Calculated properties

According to PBEsol+D3(BJ), Cd4SSe2Te [I-42m, No. 121] has a calculated band-gap energy of 0.53 eV.

According to GGA-PBEsol, CrSn2 [P6_222, No. 180] (biaxially strained by +0.75% in the (0001) plane) has a net magnetization of 0.82 Bohr magnetons per atom.

According to rVV10, C4H4N6S2 [C2/c] (at 4 GPa) (remark: without LO-TO splitting) has a maximum zone-center phonon frequency (no LO-TO splitting) of 3186 cm^-1.

According to optB88-vdW, cubic PdSe2 (remark: doubtful: it includes the strain energy of another functional's geometry) has an E_form of -0.24 eV per atom.